Calculated properties

1. ordered inverse spinel Zn2SnO4 in P4_122, no. 91, Ba_Zn center, on the 4c site with 4 O neighbours at a mean 1.99 Å: DFT-r2SCAN unpaired electrons (charge +1) 1, unpaired electrons (charge 0) 0.0
2. adsorbed iron cluster of 4 atoms on clean NiAl(110), lowest form found, unreacted with the surface: RPBE (remark: the same calculation in r2SCAN+rVV10 missed its lab check) binding energy per atom against isolated adatoms (positive if bound) 0.39 eV, energy to detach one atom as an isolated adatom 0.54 eV, energy per atom relative to the bulk metal 1.00 eV, binding energy per atom against free atoms (positive if bound) 3.27 eV, energy to split into adsorbed clusters of 2 and 2 atoms 1.32 eV
3. aqueous cleavage of the Si-C bond of SiF3-CH=CH2 (a cluster model of a low-k film, as made or after a plasma) by acid hydrolysis with H3O⁺, 3 further explicit waters, etchant at 1 mol/L, associative path: B3LYP-D4/C-PCM (remark: this method missed its lab check; probably too high, as the hydronium must stay beside the bond) Gibbs energy rise at 25 °C (between the two points that set ωB97M-V's barrier) 145.8 kJ/mol
4. layered hexagonal ZnO, held flat, with Sn substituted on 2.08% of cation sites and 2.08% of cation sites left vacant for charge compensation, stress-free, one quasi-random Zn46SnO48 cell: DFT-PBEsol (remark: not checked against measurements) lattice constant a 3.410 Å, lattice constant c 4.511 Å
5. 4H-SiC in P6_3mc, no. 186, Mg_Si–Si_C pair, on the hexagonal site of Si and the quasi-cubic site of C, net spin 1 μB at charge +1 and 0 μB at charge 0, in a metastable form at charge 0: DD-r2SCAN (remark: it has rearranged away from the named sites; one charge is never the lowest (negative U)) transition level above valence band (+1/0) 0.97 eV, transition level below conduction band (+1/0) 2.53 eV
6. H diffusion along the coincident-site Ir(111)/SiO2(0001) heterointerface (O-terminated α-quartz SiO2), matched at 13:4 surface cells, rotated by 13.9°, SiO2 strained by -0.4% and -0.4%: RPBE (remark: the same calculation in r2SCAN missed its lab check; an idealized interface) activation energy including any defect formation (along [-101]) 0.60 eV, activation energy including any defect formation (along [1-21]) 0.60 eV, activation energy in the easiest direction minus the bulk's 0.29 eV, activation energy in the easiest direction minus the bulk's, plus the segregation energy -1.79 eV
7. a-GaZnO (Ga:Zn = 1:5), O atom (bonded to 1 Ga and 2 Zn at 1.83 to 2.01 Å), defect-free, quenched sample 5: LAK on r2SCAN geometries (remark: such values missed their lab check; a learned potential made the glass) quadrupole coupling C_Q of ¹⁷O 2.61 MHz
8. amorphous phase of InGaZnO4 (270 K/ps quench), O atom (neighbours In at 2.06 Å (which has 4 O), In at 2.09 Å (6 O), Zn at 2.14 Å (5 O); 3.47 Å from the defect) at an O vacancy with one H 3.0 Å away (charge 0; as H on metal; the missing O was bonded to 1 In, 1 Ga and 1 Zn; the metals nearest to the vacant site are Zn at 1.7 Å, In at 2.1 Å, Ga at 2.5 Å, Zn at 3.2 Å and Zn at 3.5 Å): HSE06 on r2SCAN geometries (remark: a learned potential made the glass; this form is never the stable one in HSE06) net s spin on the atom (in its PAW sphere) 0.009 electrons, net p spin on the atom (in its PAW sphere) 0.119 electrons
9. reaction Al(N(CH3)3)* → Al* + N(CH3)3* on Al/Cu-terminated η2-CuAl(001) (axes b < c < a): harmonic transition-state theory on rev-vdW-DF2 (remark: this method missed its lab check on barriers) log10 of the forward rate constant in s⁻¹ (200 °C) 6.1, log10 of the forward rate constant in s⁻¹ (300 °C) 7.3, log10 of the forward rate constant in s⁻¹ (400 °C) 8.3, log10 of the backward rate constant in s⁻¹ (300 °C, per site at unit coverages) 6.5
10. amorphous SiBCN with 8% H (modelled as Si28B24N54C8H10), one Xe atom, at one cell's lowest site, centred 3.09 Å from the nearest atom of the undisturbed glass, closest contact Xe to H 3.10 Å: r2SCAN+rVV10 (remark: not checked against measurements; the glass is a bond-switching model) solution energy (from the free gas, negative if bound) -0.55 eV, zero-point correction to the solution energy 0.01 eV
11. Fe_Ga near the SiO2/GaN heterointerface on the polar faces, 3.2 Å into the GaN from interface 1, the Ga face, (0001), of GaN against SiO2: DFT-HSE06 (remark: one site in one model; shallow levels aren't counted) stable charge with the Fermi level at the VBM of GaN 0.00 e, stable charge with the Fermi level at the CBM of GaN -1 e
12. amorphous In-Ga-Zn oxide (In:Ga:Zn = 1:3:2), O atom (bonded to 1 In and 2 Ga; 3.54 Å from the defect) at interstitial H (charge -1; as a hydroxyl; nearest metals Ga at 2.4 Å, Zn at 2.4 Å, In at 2.7 Å, Ga at 3.0 Å and Ga at 3.0 Å): LAK on r2SCAN geometries (remark: such values missed their lab check; a learned potential made the glass; metals trap two of the electrons, and in HSE06 such forms are almost never as stable as charge +1; the sign means little, as η is near 1) quadrupole coupling C_Q of ¹⁷O 3.88 MHz
13. GaN (P63mc) with Ti on 2.78% of the Ga sites (1.2×10²¹ cm⁻³), periodic array of neutral dopants, at the undoped r2SCAN lattice, site symmetry m, no spin-orbit coupling: TASK on r2SCAN geometries (remark: not checked against measurements; another form is close in energy, and other methods may prefer it; dopant states pin the Fermi level, so the carrier count is an estimate) magnetic moment per dopant 0.94 μB, magnetic moment on Ti 0.81 μB, magnetic moment on Ti's neighbors -0.07 μB
14. N-doped ZnSe (F-43m, 6.9×10²⁰ cm⁻³, 3.12% of Se sites substituted), periodic array of neutral dopants, at the undoped r2SCAN lattice, no spin-orbit coupling: HSE06 on r2SCAN geometries (remark: this method missed its lab check) calculated change in the band gap (undoped host with as many holes in jellium) -0.003 eV, rise of the absorption edge (undoped host with as many holes in jellium) 0.280 eV, optical effective mass (undoped host with as many holes in jellium) 0.668 m_e, unscreened plasma energy (undoped host with as many holes in jellium) 1.19 eV
15. a-InGaO (In:Ga = 1:2), O atom (bonded to 3 Ga; 3.38 Å from the defect) at an O vacancy (charge +2; the missing O was bonded to 3 Ga; nearest metals Ga at 1.8 Å, Ga at 2.1 Å, Ga at 2.8 Å, In at 3.1 Å and Ga at 3.5 Å): LAK on r2SCAN geometries (remark: such values missed their lab check; a learned potential made the glass) quadrupole coupling C_Q of ¹⁷O 5.81 MHz
16. amorphous mixed oxide of indium, gallium and zinc in the atomic proportions 2:1:1, In atom (bonded to 6 O; 2.74 Å from the defect) at interstitial H (charge +1; as a hydroxyl; nearest metals Zn at 2.5 Å, In at 2.5 Å, Ga at 2.7 Å, In at 2.7 Å and In at 2.9 Å): LAK on r2SCAN geometries (remark: such values missed their lab check, which had only other elements; a learned potential made the glass; includes a lasting rearrangement of the glass) quadrupole coupling C_Q of ¹¹⁵In 173 MHz
17. the sublimation Mn2(C9H20N3)2(hmds)2(s) → Mn2(C9H20N3)2(hmds)2(g) (C9H20N3 has SMILES CCN(CC)C(=[N-])N(CC)CC), molecular crystal, space group P-1, 2 formula units per primitive cell: rev-vdW-DF2 (remark: this method missed its lab check on differences between like compounds; the crystal's bond lengths may be wrong, to judge by measurements; this functional's sublimation energies depend on the pseudopotentials) static sublimation energy (no vibrations) 192.3 kJ/mol, sublimation enthalpy at 298 K (estimated as the static energy minus 2RT) 187.4 kJ/mol, energy to separate the crystal into unrelaxed molecules 203.0 kJ/mol, energy change of a free molecule on relaxing from its shape in the crystal -10.7 kJ/mol
18. SiO2(101) (α-cristobalite, single SiOH: 4.9 nm⁻²), C atom (in a molecule with no bond to the surface; bonded to 3 H and N) of intact adsorbed MeNHNH2, coverage 0.61 per nm²: PBEsol ΔSCF on r2SCAN+rVV10 geometries (remark: its lab check passed, but had no case like this) core-level C 1s binding energy (from the vacuum level of the adsorbate-free surface, calibrated to one measured line) 291.86 eV
19. Cl* on Rh(211) with 3.7 pre-adsorbed P* per nm², 1.07 nm² cell: rev-vdW-DF2 shortest bond from adsorbate Cl to surface Rh 2.37 Å
20. clean Cu(100) surface, surface Cu atom (bonded to 8 Cu, and to O of the adsorbate; 0.1 Å above the adsorbate-free surface's top heavy atom) beside intact adsorbed H2O, coverage 0.99 per nm²: r2SCAN+rVV10 shortest bond length Cu-Cu 2.53 Å, longest bond length Cu-Cu 2.56 Å, bond length Cu-O (to the adsorbate) 2.18 Å
21. reaction Ir(MeCp)(cod)* → Ir(cod)* + (MeCp)* on Ir(211) precovered with 5.5 H per nm², 1.82 nm² cell, cod: 1,5-cyclooctadiene: harmonic transition-state theory on rev-vdW-DF2 (remark: this method missed its lab check on clean surfaces' barriers; an adsorbate's ring lies on the surface, and has nearly left its metal; may be too fast, as any rise to the separated fragments isn't counted) log10 of the forward rate constant in s⁻¹ (200 °C) 12.3, log10 of the forward rate constant in s⁻¹ (300 °C) 12.3, log10 of the forward rate constant in s⁻¹ (400 °C) 12.3
22. monoclinic HfO2 in P21/c, Sc on Hf's site next to Si on Hf's site, charge 0, spin 1/2, about C1 symmetry, nucleus: O with 1 Si at 1.83 Å and 2 Hf at 2.11 Å, 2.48 Å from the atom with the most spin: DFT-HSE06 (remark: a lower, rearranged state exists) principal ¹⁷O hyperfine value (smallest in size) 0.28 MHz, principal ¹⁷O hyperfine value (middle in size) 0.34 MHz, principal ¹⁷O hyperfine value (largest in size) -9.35 MHz, core-polarization part of the isotropic ¹⁷O hyperfine coupling 2.42 MHz
23. wurtzite-phase ZnO(0001) layer between two copper (111) contacts held at the same potential, 8 cation planes thick, fcc Cu strained to fit the film, abrupt single-domain model, at the interface that the polarization points toward: r2SCAN+rVV10 (remark: not checked against measurements) areal density of contacts from the film's Zn to the electrode's Cu 33.3 per nm², shortest length of contacts from the film's Zn to the electrode's Cu 2.47 Å, mean length of contacts from the film's Zn to the electrode's Cu 2.70 Å
24. amorphous In-Zn oxide (In:Zn = 1:3), O atom (bonded to 4 Zn; 2.80 Å from the defect) at an O vacancy holding one H (charge +1; as H on metal; the missing O was bonded to 1 In and 3 Zn; nearest metals Zn at 1.7 Å, Zn at 2.2 Å, In at 2.2 Å, Zn at 2.5 Å and Zn at 3.2 Å): DFT-r2SCAN (remark: not checked against measurements; a learned potential made the glass; without the cell's charged background, about 0.2 eV higher per unit of positive charge; with the core hole its sign may differ) initial-state O 1s binding-energy shift (relative to its element's mean in the defect-free film) 0.02 eV, initial-state O 1s binding-energy shift (relative to the same atom without the defect) 0.20 eV